DFT results

Q: What does r2SCAN on r2SCAN+rVV10 geometries give for a C atom (bonded to 3 H and Al; one of 2 alike) of intact adsorbed AlMe2Cl on (0001) surface of β-Si3N4 with OH and NH coverages of 6.0 and 6.0 nm⁻² (adsorbate coverage of 0.67 per nm²) (remark: the surface is metastable, as it has a lower form; a bond of the surface opens)?
A: The Bader charge of C (ground state) is -0.68 e, the Bader charge of C (with the core hole, counting its charge) is -1.37 e, the adsorbate's gain of Bader electrons with the core hole (which overstates the charge transfer) is 0.07 and the range of the initial-state C 1s shifts over the like atoms (highest less lowest) is 0.05 eV.

Q: What does r2SCAN on r2SCAN+rVV10 geometries give for a C atom (bonded to 3 H and Al) of intact adsorbed AlMe2(OiPr) on adsorbate-free cubic-phase TaN(100) with structural distortion (adsorbate coverage of 0.65 per nm²) (remark: the thin slab distorts; the surface is metastable, as it has a lower form; the hole is probably overscreened in this small cell)?
A: The Bader charge of C (with the core hole, counting its charge) is -1.39 e and the adsorbate's gain of Bader electrons with the core hole (which overstates the charge transfer) is 0.40.

Q: What does r2SCAN on r2SCAN+rVV10 geometries give for a C atom (bonded to H and 2 C; C-C 1.36 to 1.44 Å; one of 2 alike) of intact adsorbed MgCp2 on dried a-SiO2 with strained, exposed Si atoms and 1.4 free OH groups per nm² (adsorbate coverage of 0.69 per nm²) (remark: one small patch, and a learned potential made the glass; the surface is metastable, as it has a lower form; partly dissociated, with a bond stretched by over 18%; at best metastable, as a reacted form is lower)?
A: The Bader charge of C (ground state) is -0.08 e, the Bader charge of C (with the core hole, counting its charge) is -1.22 e, the adsorbate's gain of Bader electrons with the core hole (which overstates the charge transfer) is 0.12 and the range of the initial-state C 1s shifts over the like atoms (highest less lowest) is 0.18 eV.

Q: What does r2SCAN on r2SCAN+rVV10 geometries give for a C atom (in C2H5O; bonded to 3 H and C) of the adsorbed product of the step OH* + EtOH → OEt* + H2O on hydroxylated wurtzite ZnO(0001) (5.6 bridging OH/nm²) (adsorbate coverage of 0.92 per nm²) (remark: the slab has an unscreened polarization field; the product may have lower forms)?
A: The Bader charge of C (ground state) is -0.01 e, the Bader charge of C (with the core hole, counting its charge) is -1.12 e and the adsorbate's gain of Bader electrons with the core hole (which overstates the charge transfer) is 0.13.

Q: What does r2SCAN on r2SCAN+rVV10 geometries give for a C atom (in C9H21O3Ti; bonded to 3 H and C; one of 6 alike) of the adsorbed product of the step O-H* + Ti(OiPr)4 → O-Ti(OiPr)3* + iPrOH on ZrO2(001) (monoclinic, hydroxylated, bridging OH at 7.5 nm⁻²) (adsorbate coverage of 0.93 per nm²) (remark: the product may have lower forms)?
A: The Bader charge of C (ground state) is -0.08 e, the Bader charge of C (with the core hole, counting its charge) is -1.12 e, the adsorbate's gain of Bader electrons with the core hole (which overstates the charge transfer) is 0.14 and the range of the initial-state C 1s shifts over the like atoms (highest less lowest) is 0.44 eV.

Task: estimate the r2SCAN on r2SCAN+rVV10 geometries result for a C atom (bonded to 2 H, O and C; one of 4 alike) of intact adsorbed Si(OEt)4 on bare W(110) (coverage 0.88 per nm²) (remark: partly dissociated, with a bond stretched by over 18%; at best metastable, as a reacted form is lower).
Answer: Bader charge of C (ground state) 0.50 e, Bader charge of C (with the core hole, counting its charge) -0.63 e, adsorbate's gain of Bader electrons with the core hole (which overstates the charge transfer) 0.55 and range of the initial-state C 1s shifts over the like atoms (highest less lowest) 0.23 eV

Task: estimate the r2SCAN on r2SCAN+rVV10 geometries result for a C atom (in C4H11O3P; bonded to 3 H and C) of reacted BuPO3H2 (bonded to the surface, from which Cl came loose) on Cl–Si(100)(2×1) with one Si–Cl bond per dimer atom (adsorbate coverage of 0.42 per nm²) (remark: other products may be lower).
Answer: Bader charge of C (ground state) -0.03 e, Bader charge of C (with the core hole, counting its charge) -1.11 e and adsorbate's gain of Bader electrons with the core hole (which overstates the charge transfer) 0.06

Q: What does DFT (r2SCAN) give for the H_{i}–Be_{Si} center in 4H-silicon carbide (4H polytype, charge -1, on the Si site with 4 C at 1.89 to 1.90 Å, atom: C with 1 Be at 1.79 Å and 3 Si at 1.85 Å, 1.8 Å from the defect)?
A: The Bader charge of C (ground state) is -2.77 e and the change in the Bader charge of C (from the perfect crystal) is -0.04 e.